DFT results

optB88-vdW run on orthorhombic AuCuSn8 (space group C222), +2% uniaxial strain along [100], other dimensions held (remark: doubtful) finished: near-Fermi-level density of states (DOS, window half-width ≈ 0.2 eV) = 0.546 states/eV per atom